{"formula": "HfWVIrO8", "sg": "Pmmm", "xc": "DFT-LDA", "remark": "doubtful", "ΔH_mix relative to HfWV2O8 (Pmmm) and HfWIr2O8 (Pmmm) [meV atom⁻¹]": 13.33}